We ran DFT-PBEsol on Ruddlesden-Popper Ba5Ti4O13 (stress-free, space group Fmm2, the ideal Ruddlesden-Popper cell's axes a ≤ b, single domain at 0 K and fixed strain) (remark: the same calculation in r2SCAN+rVV10 missed its lab check; functionals disagree over twofold along one direction; the cell is polar, so this may be a frozen ferroelectric's response) and found that its static dielectric constant ε0 in the a direction is 53.8, its εb(0) is 53.8 and its static relative permittivity along the c axis is 51.0.